First-principles data

* calcium bismuth iron oxide (Ca2BiFeO6) in C2/m, monoclinic: r2SCAN+U elastic modulus c11 249 GPa, elastic modulus c12 80.4 GPa, elastic modulus c13 122 GPa, elastic modulus c22 254 GPa, elastic modulus c23 105 GPa, elastic modulus c33 256 GPa
* LaPt2GaSi in P4/nmm: r2SCAN (remark: elastically unstable) elastic modulus c11 198 GPa, elastic modulus c12 72.3 GPa, elastic modulus c13 124 GPa, elastic modulus c33 187 GPa, elastic modulus c44 58.5 GPa, elastic modulus c66 -7.3 GPa
* sodium rhenium nitride (Na4ReN3) in Cc, monoclinic: r2SCAN elastic modulus c11 73.5 GPa, elastic modulus c12 31.4 GPa, elastic modulus c13 32.5 GPa, elastic modulus c22 73.0 GPa, elastic modulus c23 34.6 GPa, elastic modulus c33 73.0 GPa
* AgSe2O5 in C2/c, monoclinic: r2SCAN+rVV10 elastic modulus c11 57.1 GPa, elastic modulus c12 17.7 GPa, elastic modulus c13 9.8 GPa, elastic modulus c22 47.3 GPa, elastic modulus c23 21.5 GPa, elastic modulus c33 42.8 GPa
* intermetallic Sc5Mg4Al in P4/mmm, tetragonal: r2SCAN elastic modulus c11 74.5 GPa, elastic modulus c12 44.1 GPa, elastic modulus c13 50.7 GPa, elastic modulus c33 67.0 GPa, elastic modulus c44 67.4 GPa, elastic modulus c66 58.9 GPa
* strontium copper rhodium oxide (Sr2CuRhO5) in Cmc21, orthorhombic: r2SCAN elastic modulus c44 47.2 GPa, elastic modulus c55 58.9 GPa, elastic modulus c66 55.7 GPa
* lanthanum titanium vanadium oxide (LaTiVO6) in P3, trigonal: r2SCAN elastic modulus c11 242 GPa, elastic modulus c12 115 GPa, elastic modulus c13 83.7 GPa, elastic modulus c33 169 GPa, elastic modulus c44 49.0 GPa, elastic modulus c14 -4.9 GPa
* manganese titanium sulfide (Mn2TiS6) in C2/m, monoclinic: r2SCAN+rVV10 elastic modulus c44 36.5 GPa, elastic modulus c55 35.7 GPa, elastic modulus c66 27.2 GPa, elastic modulus c15 15.9 GPa, elastic modulus c25 6.6 GPa, elastic modulus c35 31.4 GPa